When CuB2O4 (I-42d) is calculated with r2SCAN+U+rVV10, the lead of the best altermagnetic order over the best other is -0.1 meV per magnetic atom.

We ran r2SCAN on LiBeSc5V2N8 (P3m1) and found that its shear modulus is 156 GPa and its Young's modulus is 378 GPa.

We ran r2SCAN+rVV10 on ScSiS3 (R-3) and found that its calculated least direct gap is 1.52 eV.

We ran r2SCAN on Mn4N3 (C2/c) and found that its formation energy is -0.54 eV per atom.

We ran r2SCAN+rVV10 on Co2MgP2 (I4/mmm) (remark: the magnetic order is undecided) and found that its largest atomic moment is 0.57 μB, its magnetisation is 0.00 T, its size of the spin polarisation at Fermi level is 0.00 % and its lead of parallel spins over the best other order is -2 meV per magnetic atom.

When SnZnO (P1) is calculated with r2SCAN+rVV10, the volume is 20.0 Å³ per atom.

When KCuCl3 (potassium trichlorocuprate(II)) (Ibam) is calculated with r2SCAN+U, the formation energy is -1.34 eV per atom. When KCuCl3 (P21/c) is measured, the formation enthalpy is -667 kJ/mol (single crystal, 298.15 K).

We ran r2SCAN+rVV10 on MgLi2As2 (P6_3mc) and found that its formation energy is -0.60 eV per atom.

When Nb2N (Pnnm) is calculated with r2SCAN, the net magnetic moment is 0.00 μB per atom.

When h-dysprosium ferrite is calculated with r2SCAN, the shear modulus is 75 GPa and the Young's modulus is 196 GPa.

When Mg2MoSe3 (P1) is calculated with r2SCAN+rVV10, the formation energy is -0.89 eV per atom.

We ran r2SCAN+rVV10 on the (001) surface of LaMnAsTe (Pmmn) and found that its ionization potential is 5.44 eV.